{"formula": "NiMoSi", "sg": "F-43m", "xc": "revPBE", "average DOS within approximately ±0.4 eV of the Fermi level [states/eV per atom]": 1.075, "spin polarization ratio near the Fermi energy [%]": 13.09, "max. atomic spin moment ms [μB]": 0.874}
{"formula": "GeSi4C", "sg": "P3m1", "case": "neutral Si vacancy (next to 1 Ge and 3 Si), 24-atom cell", "xc": "r²SCAN", "average DOS within approximately ±0.4 eV of the Fermi level [states/eV per atom]": 0.202}